With r2SCAN+SOC, we obtain for the (001) surface of Ta2W (space group I4/mmm) (19.5 Å film) a surface energy of 2.85 J/m².
With AM05, we obtain for orthorhombic Hf2ZrTiIr8Zn4 (space group Imm2, No. 44) (remark: doubtful: it includes the strain energy of another functional's geometry) a formation energy of -0.60 eV per atom.
Calculations on the (100) face of orthorhombic InGa3AlP5 (space group Imm2, No. 44) (3.9 Å thick) with DFT-PBEsol yield a mean distance to the nearest neighbour of 2.309 Å, a distance between the film's outermost nuclei of 3.716 Å and a shortest distance between two atoms of 2.281 Å.
Calculations on a neutral Ti-on-Al antisite defect in rhombohedral HfTi5AlC3 (space group R3m, No. 160) (40-atom supercell) with DFT-r2SCAN yield a density of states within about 0.4 eV of the Fermi level of 0.569 states/eV per atom.